At the r2SCAN level, a Ga atom (bonded to 5 O; 3.70 Å from the defect) at an O vacancy holding one H (charge -1; as H on metal; the missing O was bonded to 1 Ga and 3 Zn; nearest metals Zn at 1.7 Å, Zn at 1.8 Å, Zn at 2.3 Å, Ga at 2.8 Å and In at 3.5 Å) in amorphous indium gallium zinc oxide with an atomic ratio of In:Ga:Zn = 1:2:1 (remark: not checked against measurements; a learned potential made the glass; metals trap two of the electrons, and in HSE06 such forms are almost never as stable as charge +1; without the cell's charged background, about 0.2 eV higher per unit of positive charge; with the core hole its sign may differ) shows an initial-state contribution to the Ga 1s binding energy shift from the average over Ga atoms in the defect-free film of -0.44 eV and an initial-state Ga 1s core-level shift (CLS) from the same atom's binding energy in the pristine structure of -0.15 eV. At the r2SCAN+rVV10//rev-vdW-DF2 level, the reaction Rh(cod)* → Rh(cyclo[CH2CH2CHCHCH2CHCHCH])* + H* on Rh(111) (cod: 1,5-cyclooctadiene) (remark: this method puts whole depositions too far uphill; the slab's lower magnetic state isn't used) shows a reaction energy relative to isolated adsorbed species, without coadsorbate interactions of 0.09 eV.